Formula, Symmetry, Case, Method, DOS within ~0.4 eV of E_F [states/eV per atom]
tetragonal Ba4ZnCd, P4/nmm, 2/2 SL, HSE06 hybrid DFT, 0.806